We ran TASK on a Ga dangling bond (backed by three N) with Si in place of the Ga near the interface of Al2SiO5 on GaN(0001) (Ga-face GaN(0001)/Al₂SiO₅, interface no. 1, 0.8 Å on the GaN side) (remark: one site in one model; shallow levels aren't counted) and found that its stable defect charge at EF − EV = 0, with EV that of GaN is 2 e and its q(EF = E_CBM), GaN is 0.00 e.
We ran r2SCAN meta-GGA on a Ga atom (neighbours O at 1.85, 1.88, 1.90 and 1.96 Å; nearest metal Ga at 2.99 Å; 3.76 Å from the defect) at an O vacancy (charge +1; the missing O was bonded to 3 Ga; nearest metals Ga at 1.7 Å, Ga at 1.7 Å, Ga at 1.8 Å, Ga at 3.7 Å and Ga at 3.7 Å) in amorphous Ga₂O₃ (a-Ga₂O₃) (remark: a learned potential made the glass; this form is never the stable one in HSE06) and found that its s-projected atomic spin population (PAW sphere) is 0.006 electrons, its atomic p spin population (PAW sphere) is 0.005 electrons and its on-site d spin population (PAW sphere) is 0.001 electrons.
We ran PBEsol ΔSCF on r²SCAN+rVV10 geometries on a Zn atom (in C2H5Zn; bonded to C, and to 2 O of the surface) of the adsorbed product of the step O-H* + ZnEt2 → O-ZnEt* + C2H6 on HfO₂(1̄11) (monoclinic, hydroxylated, 2.3 terminal OH nm⁻² + 2.3 bridging OH nm⁻²) (surface concentration Γ = 0.76 nm⁻²) (remark: its lab check passed, but had no case like this; its calibration, in a metal, may not carry over; the product may have lower forms) and found that its zinc 2p3/2 ionisation energy referred to the adsorbate-free surface's vacuum level after calibration against a single measured line is 1026.75 eV.
We ran rev-vdW-DF2 on the reaction cyclo[CH(CH2CH3)CH2CH2CH2CH2CH2]* → cyclo[C(CH2CH3)CH2CH2CH2CH2CH2]* + H* on Ru(10-15) (remark: not checked against measurements) and found that its ΔEr (each adsorbed species calculated separately) is -0.23 eV.
When the reaction O-H* + MoOCl4 → O-MoOCl3* + HCl at a full inhibitor layer of (dimethylamino)trimethylsilane (bound by SiMe3(NMe2) + H* → SiC3H9* + C2H7N; 2.8 per nm²), less one molecule per cell, on non-crystalline SiO₂ with 4.1 surface OH groups per square nanometer (surface cell area 1.45 nm²) is calculated with r²SCAN+rVV10 (remark: one patch of a glass that a learned potential made; the slab has a lower form), the d(H–Cl) of the reacting pair at the TS is 1.53 Å, the d(Mo–O) of the reacting pair at the TS is 2.03 Å, the d(O–H) of the reacting pair at the TS is 1.22 Å and the d(Mo–Cl) of the reacting pair at the TS is 2.85 Å.
We ran HSE06 hybrid DFT on wurtzite-structure AlN containing 12.5 at.% zinc and 12.5 at.% germanium relative to total cations (0 GPa, Al₃₆Zn₆Ge₆N₄₈ quasirandom supercell, single configuration) (remark: this method missed its lab check) and found that its calculated band gap Eg (counting any defect levels) is 3.45 eV.
When an O atom (bonded to 2 In and 2 Zn at 2.03 to 2.19 Å) in low-density amorphous structure of InGaZnO₄ at 5.53 grams per cubic centimetre (quenched sample no. 7, free of defects) is calculated with r²SCAN with semicore states (remark: such values missed their lab check; a learned potential made the glass), the NQCC C_Q for ¹⁷O is -3.66 MHz.
We ran r²SCAN with spin–orbit coupling on SrPtSi [P2₁3, no. 198] (DFT-r2SCAN optimised crystal structure) and found that its mean Fermi velocity vF is 5.85 ×10⁵ m/s.
We ran LAK on r²SCAN geometries on an In atom (neighbours O at 2.00, 2.10, 2.16, 2.17 and 2.27 Å; nearest metal Zn at 3.10 Å; 4.78 Å from the defect) at an O vacancy holding one H (charge 0; as H on metal; the missing O was bonded to 1 In and 2 Ga; nearest metals Ga at 1.9 Å, Ga at 1.9 Å, Zn at 3.0 Å, Ga at 3.1 Å and Ga at 3.2 Å) in non-crystalline In–Ga–Zn oxide with [In]:[Ga]:[Zn] = 1:2:1 (remark: a learned potential made the glass; this form is never the stable one in HSE06) and found that its s-projected atomic spin population (PAW sphere) is 0.009 electrons, its atomic p spin population (PAW sphere) is 0.007 electrons and its on-site d spin population (PAW sphere) is 0.001 electrons.
We ran ωB97M-V//ωB97X-D3(BJ) on the capture of a free electron by vapor-phase AlCl(OH) with dissociation to AlCl⁻ + OH (remark: not checked against measurements) and found that its thermochemical threshold at 0 K is 3.20 eV.
When the (Nᵢ–B_Ga) defect complex in gallium(III) nitride (defect charge of -1) is calculated with r2SCAN meta-GGA, the net atomic charge from Bader analysis for one N atom 0.7 Å from the center of the defect is -1.35 e, the net atomic charge from Bader analysis for one N atom 1.8 Å from the center of the defect is -1.72 e, the net atomic charge from Bader analysis for one N atom 2.0 Å from the center of the defect is -1.15 e, the N Bader charge averaged over 2 atoms located 2.1 Å from the center of the defect is -1.70 e, the net atomic charge from Bader analysis for one Ga atom 2.3 Å from the center of the defect is 1.65 e and the Ga Bader charge averaged over 2 atoms located 2.9 Å from the center of the defect is 1.65 e.
We ran RPBE on Co_Ta in θ-tantalum mononitride (remark: not checked against measurements) and found that its P_min, lowest principal value of the elastic dipole tensor Pij (P > 0 for expansion) is -8.1 eV, its P2, elastic dipole tensor eigenvalue with P1 ≤ P2 ≤ P3 (positive for expansion) is -4.0 eV and its largest principal value of the elastic dipole tensor (positive for lattice expansion) is -4.0 eV.
We ran PBEsol on HSE06 geometries on interstitial As in zinc-blende GaAs [F-43m] (charge 0, spin 1/2, about Cs symmetry, nucleus: As with 3 Ga at 2.35 to 2.73 Å and 1 As at 2.38 Å, part of the defect and with the most spin) (remark: the isotropic part lacks core polarization; in a test radical the isotropic part was over 25% off the all-electron value) and found that its Fermi contact hyperfine constant of ⁷⁵As is -20.2 MHz and its axial component T of the As-75 hyperfine tensor (A∥ = a_iso + 2T) is 120 MHz.
When wurtzite-structure Al₀.₆₇Sc₀.₃₃N containing 2.08 at.% calcium and 2.08 at.% silicon relative to total cations (0 GPa, Al₃₀Sc₁₆SiCaN₄₈ quasirandom supercell, single configuration) is calculated with r²SCAN+rVV10, the effective coordination number of Al is 4.0, the mean bond length of aluminum atoms is 1.909 Å, the effective coordination number of Sc is 4.0, the mean bond length of scandium atoms is 2.074 Å, the effective coordination number of Ca is 3.9 and the mean bond length of calcium atoms is 2.249 Å.
We ran RPBE on rescaled r²SCAN geometries on Oᵢ in titanium mononitride [Fm3̄m, no. 225] (p(O₂) = 1 bar, compound formation neglected) (remark: not checked against measurements) and found that its common logarithm of the equilibrium O-to-host atom ratio in solid solution at 100 °C is -37.5, its common logarithm of the equilibrium O-to-host atom ratio in solid solution at 400 °C is -23.1 and its common logarithm of the equilibrium O-to-host atom ratio in solid solution at 800 °C is -16.3.
We ran r²SCAN+rVV10 on antipolar orthorhombic Pbca HfO₂ with cation fractions of 3.12% gadolinium and 3.12% niobium (0 GPa, Hf₃₀GdNbO₆₄ quasirandom supercell, single configuration) (remark: not checked against measurements) and found that its relative energy with respect to the ferroelectric Pca2_1 phase is -19.8 meV per formula unit.
When LuAuIn [P-62m] is calculated with r2SCAN meta-GGA, the lattice constant a is 7.672 Å and the unit-cell parameter c is 3.846 Å. Experimentally, LuAuIn (P-62m) has a = 7.635, c = 3.82 Å (Fe2P type, X-ray powder diffraction).
We ran optB88-vdW//r²SCAN+rVV10 on the reaction OH* + AcOH → OAc* + H2O (AcOH = acetic acid) on β-Si₃N₄(0001) with mixed OH/NH termination (6.0 and 6.0 groups per nm², respectively) (surface cell area 1.50 nm²) (remark: r2SCAN+rVV10 missed its lab check on barriers; the slab has a lower form) and found that its barrier height measured from the adsorbed state is 1.77 eV and its TS energy relative to separated reactants is 0.94 eV.
We ran r²SCAN molecular dynamics on the recoil ejection of F from the surface of fluorinated α-Al2O3(1-102), with 8.2 terminal F and 8.2 bridging F per nm² (kick along the outward normal to the F atom, which has 1 F-Al bond to the surface and lies 0.01 Å below the highest atom, 1.22 nm² cell at 0 K) (remark: not checked against measurements) and found that its estimated outward kinetic energy Ek retained by the fluorine atom after ejection by a recoil of 8.636 eV is 0.60 eV and its estimated outward kinetic energy Ek retained by the fluorine atom after ejection by a recoil of 10.1 eV is 2.45 eV.
We ran r²SCAN+rVV10 on the etch step (*Si)2(*SiH)SiF + HF(g) → (*Si)2SiF2 + *SiH2 (HF breaking the Si-Si dimer bond; doped with As; As in place of a subsurface Si, two bonds from the site) on Si(100)-(2×1), with one H on each dimer atom (1.18 nm² cell) (remark: not checked against measurements; a state is metallic, and so sensitive to the k-mesh; for very heavy doping, and the dopant's effect is uncertain by about 0.1 eV) and found that its reaction energy from separated reactants to product is -1.45 eV.
We ran B3LYP-D4/C-PCM on the third intermediate in the aqueous cleavage of the Si-O bond of Si(NHSiH3)(OSiH3)(OH)-OSiH3 (a cluster model of silicon oxynitride) by HF (3 further explicit waters, etchant at 1 mol/L, associative path; at this point: adduct) and found that its length of the Si–O bond to the leaving group is 1.896 Å, its silicon–fluorine distance in the new bond is 1.711 Å and its ∠(new ligand–central atom–leaving group) is 178 °.
When gaseous Si(OH)(OMe)2 (name: hydroxodimethoxosilicon) is calculated with binary-encounter-Bethe (BEB) theory on Hartree-Fock orbitals with an ωB97M-V threshold (remark: not checked against measurements), the peak value of the total electron ionisation cross-section Q_ion is 12.7 Å² and the electron energy at the peak of the ionisation cross section is 85 eV.
We ran rev-vdW-DF2 on interstitially dissolved H in the subsurface region of CoSi(100) terminated by Co and Si (H coverage of 1.3 atoms/nm², most favorable site at most 2.15 Å beneath the surface) and found that its signed vertical distance of H above the clean slab's top atoms is -1.25 Å, its H–Co NN distance is 1.59 Å and its q_Bader(H) is -0.23 e.
We ran PBEsol on HSE06 geometries on a Si dangling bond (backed by three Si, a centre of the Pb family) (charge +1; 1.5 Å into the Si from the interface; nearest its centre are Si at 0.0 Å, Si at 2.3 Å and Si at 2.4 Å) in a stack of Si(110)–SiO₂ interface model 2 (remark: atoms' shifts narrowly missed their lab check; one small model of the interface) and found that its initial-state O 1s binding energy shift due to the defect, for a single atom 3.5 Å from the defect centre is 0.44 eV, its initial-state contribution to the defect-induced Si 2p binding-energy shift ΔEB of an individual atom 3.6 Å from the defect center (algebraically lower of 2 distinct shifts at that distance) is 0.34 eV, its defect-induced ΔEB(Si 2p) (initial state, one atom 3.6 Å from the defect center, higher of 2 distinct values there) is 0.48 eV, its initial-state Si 2p binding energy shift due to the defect, for a single atom 3.8 Å from the defect centre is 0.36 eV, its initial-state O 1s binding energy shift due to the defect, for a single atom 3.8 Å from the defect centre is 0.25 eV and its initial-state contribution to the defect-induced Si 2p binding-energy shift ΔEB of an individual atom 3.9 Å from the defect center (algebraically lower of 2 distinct shifts at that distance) is 0.28 eV.